AgP2 (P21/c), neutral Ag interstitial, 24-atom cell by PBE → max. displacement of host atoms 0.761 angstrom